gaseous SiMeBr3⁻, doublet, anion of: tribromo(methyl)silane by ωB97X-D3(BJ) → Si–C distance 1.884 Å, shortest Si–Br bond length (central atom to ligand) 2.293 Å, longest Si–Br distance from the central atom to a ligand 2.456 Å, narrowest Br–Si–Br angle 101 degrees, largest ∠Br–Si–Br 152 degrees, minimum bond angle θ(Br–Si–C) 96 degrees
second transition state in the aqueous cleavage of the Si-C bond of Si(CH3)2(OH)-CH3 (a cluster model of a low-k organosilicate) by acid hydrolysis with H3O⁺, 3 further explicit waters, etchant at 1 mol/L, dissociative path; at this point: H transfer by B3LYP-D4/C-PCM → Si–C distance to the leaving group 3.009 Å, imaginary frequency magnitude 467 cm⁻¹